Simulation summary

Within PET-MAD-S 1.6 (machine-learned potential), rhombohedral Hf2Mo3C5 [R-3m, #166] (under biaxial strain of +3% in the (0001) plane, other dimensions fixed) is found to have an energy relative to the unstrained cell of 39.39 meV/atom and a mean in-plane stress, positive in tension of 18.00 GPa. Within PET-OMat-S (machine-learned potential), monoclinic palladium diphosphide [C2/c, #15] (under biaxial strain of +1.5% in the (001) plane) is found to have an energy relative to the unstrained cell of 4.436 meV/atom and a mean in-plane stress, positive in tension of 2.731 GPa. orthorhombic TlInAsBr [Fmmm, #69] (under biaxial strain of +1% in the (100) plane) was studied in PET-OMat-S (machine-learned potential), where its energy relative to the unstrained cell equals 0.702 meV/atom and its mean in-plane stress, positive in tension equals 0.402 GPa. Within MACE-MPA-0 (machine-learned potential), rhombohedral AlBiFe2O6 [R3, #146] (-0.75% [0001] uniaxial strain) is found to have an energy relative to the unstrained cell of 0.368 meV/atom and a uniaxial stress, positive in tension of -1.380 GPa. Within PET-OMat-S (machine-learned potential), monoclinic PbSi2 [C2/m, #12] (under biaxial strain of -0.8% in the (001) plane) is found to have an energy relative to the unstrained cell of 0.956 meV/atom and a mean in-plane stress, positive in tension of -0.742 GPa. InGa5P3As3 [Pm] (-4.5% uniaxial strain along [100]) was studied in GFN1-xTB (tight binding), where its energy relative to the unstrained cell equals 12.85 meV/atom and its uniaxial stress, positive in tension equals -3.882 GPa. Within GGA-PBE, orthorhombic InGaAlP3 [Imm2, #44] (under biaxial strain of -1% in the (001) plane) is found to have an energy relative to the unstrained cell of 1.661 meV/atom and a mean in-plane stress, positive in tension of -1.163 GPa. Within GGA-PBEsol, tetragonal ScBa2NbO6 [P4/mmm, #123] (under biaxial strain of +3% in the (001) plane) is found to have an energy relative to the unstrained cell of 24.23 meV/atom and a mean in-plane stress, positive in tension of 9.014 GPa. Within MACE-MPA-0 (machine-learned potential), rhombohedral La4Zr3O12 [R-3, #148] (under biaxial strain of +0.5% in the (0001) plane) is found to have an energy relative to the unstrained cell of 0.676 meV/atom and a mean in-plane stress, positive in tension of 1.535 GPa. Within PBEsol+D3(BJ), trigonal GaBPSb [P3m1, #156] (under biaxial strain of +1.6% in the (10-10) plane) is found to have an energy relative to the unstrained cell of 6.551 meV/atom and a mean in-plane stress, positive in tension of 3.562 GPa. MgZn3O4 [P3m1] (-3.6% biaxial strain in the (0001) plane, other dimensions held) was studied in GGA-PBEsol, where its energy relative to the unstrained cell equals 33.92 meV/atom and its mean in-plane stress, positive in tension equals -13.25 GPa. Within SevenNet-l3i5+D3(BJ) (machine-learned potential), trigonal Ga2AlN3 [P3m1, #156] (under biaxial strain of -1.5% in the (0001) plane) is found to have an energy relative to the unstrained cell of 6.749 meV/atom and a mean in-plane stress, positive in tension of -6.669 GPa. Ti4N4SO [Cm] (+3% shear strain between [100] and [010]) was studied in GGA-PBE, where its energy relative to the unstrained cell equals 0.988 meV/atom and its shear stress equals 0.618 GPa. Within PET-OMAD-S (machine-learned potential), Li3V3S5Se [Cm] (+1.5% biaxial strain in the (001) plane) is found to have an energy relative to the unstrained cell of 3.060 meV/atom and a mean in-plane stress, positive in tension of 2.193 GPa. rhombohedral RbKSn2O3 [R-3m, #166] (under biaxial strain of +1% in the (0001) plane, other dimensions fixed) was studied in SevenNet-0+D3(BJ) (machine-learned potential), where its energy relative to the unstrained cell equals 1.258 meV/atom and its mean in-plane stress, positive in tension equals 0.900 GPa. Within PET-OMAD-S (machine-learned potential), Al2NP [P-4m2] (+2.4% biaxial strain in the (110) plane) is found to have an energy relative to the unstrained cell of 9.796 meV/atom and a mean in-plane stress, positive in tension of 4.134 GPa. alpha-lithium aluminate (under uniaxial strain of -1.5% in the [0001] direction, other dimensions fixed) was studied in GGA-PBEsol, where its energy relative to the unstrained cell equals 1.362 meV/atom and its uniaxial stress, positive in tension equals -3.717 GPa. trigonal ordered Hg0.375Zn0.625S [P3m1, #156] (under biaxial strain of +3% in the (0001) plane, other dimensions fixed) was studied in GGA-PBE, where its energy relative to the unstrained cell equals 15.06 meV/atom and its mean in-plane stress, positive in tension equals 3.516 GPa. InGa4As2Sb3 [I-4m2] (+2.4% biaxial strain in the (001) plane, other dimensions held) was studied in PET-OMAD-S+D3(BJ) (machine-learned potential), where its energy relative to the unstrained cell equals 11.12 meV/atom and its mean in-plane stress, positive in tension equals 2.666 GPa. tetragonal ordered Ta0.5Nb0.5C [P4/mmm, #123] (under biaxial strain of +1.5% in the (110) plane) was studied in SevenNet-l3i5 (machine-learned potential), where its energy relative to the unstrained cell equals 11.12 meV/atom and its mean in-plane stress, positive in tension equals 10.20 GPa. Within GGA-PBE, cubic ordered Mg0.75Zn0.25O [P-43m, #215] (under biaxial strain of -1.5% in the (001) plane) is found to have an energy relative to the unstrained cell of 1.984 meV/atom and a mean in-plane stress, positive in tension of -1.687 GPa. monoclinic Nb6As5P [C2, #5] (under biaxial strain of +2% in the (001) plane) was studied in GGA-PBEsol, where its energy relative to the unstrained cell equals 15.82 meV/atom and its mean in-plane stress, positive in tension equals 7.461 GPa. Within PET-OMat-S (machine-learned potential), rhombohedral BiAlO3 [R3m, #160] (under biaxial strain of +1.5% in the (0001) plane) is found to have an energy relative to the unstrained cell of 5.418 meV/atom and a mean in-plane stress, positive in tension of 4.862 GPa. Within GGA-PBEsol, a two-dimensional (2D) nanosheet of LuNbS6 (ΔL/L0 = +3% along the in-plane direction orthogonal to a shortest lattice vector, other dimensions clamped) is found to have an energy relative to the unstrained cell of 4.931 meV/atom and a uniaxial stress, positive in tension of 2.450 N/m.